Calculated properties

We ran PBEsol on neodymium-doped HfO₂, monoclinic P21/c polymorph, 6.25% cation-site substitution, 1.56% of O sites vacant as compensation (on a (111) polar-phase template at +2% epitaxial strain, in its own energetically favored orientation, one Hf₃₀Nd₂O₆₃ quasirandom configuration) (remark: not checked against measurements) and found that its energy relative to the polar Pca21 film is -10.6 meV per formula unit. When a Ga atom (bonded to 4 O; 3.27 Å from the defect) at an O vacancy (charge +2; the missing O was bonded to 4 In; nearest metals In at 2.4 Å, In at 2.4 Å, In at 2.6 Å, In at 2.7 Å and Ga at 3.3 Å) in amorphous 3:2:1 indium-gallium-zinc oxide is calculated with r2SCAN (remark: such values missed their lab check; a learned potential made the glass; includes a lasting rearrangement of the glass), the quadrupole coupling C_Q of ⁷¹Ga is 31.8 MHz and the field-gradient asymmetry η is 0.80. When the yttrium-indium pair (Y_Hf–In_Hf) in baddeleyite-type hafnia (charge -1, spin 1/2, about C1 symmetry, nucleus: O with 2 Hf at 2.10 to 2.13 Å and 1 In at 2.50 Å, with the most spin) is calculated with r2SCAN on HSE06 geometries (remark: this charge is never the stable one), the quadrupole coupling eQVzz/h of ¹⁷O is -12.7 MHz and the net spin on the atom (in its Voronoi cell) is 0.714 electrons. We ran r2SCAN molecular dynamics on the recoil ejection of NH3 from the surface of clean TiN(100) surface after addition of 11.2 H/nm² (1.129 eV center-of-mass recoil of NH₃ along the outward normal, with its N atom 0.49 Å below the highest atom and 1 N-Ti bond to the substrate, cell area 0.71 nm², T = 0 K, one trajectory) (remark: may be off, as the trajectory didn't conserve energy well) and found that its gain in potential energy (at 16.3 fs) is 0.37 eV, its gain in potential energy (at 34.3 fs) is 0.70 eV, its gain in potential energy (at 61.3 fs) is 0.88 eV, its gain in potential energy (at 92.8 fs) is 0.96 eV and its gain in potential energy (at 127.3 fs) is 1.00 eV.